Computed values

## V4WIr5 (#123)
r2SCAN results
D(EF): 0.83 per eV per atom

## ZrNiAl2 (#63)
r2SCAN results
D(EF): 0.36 per eV per atom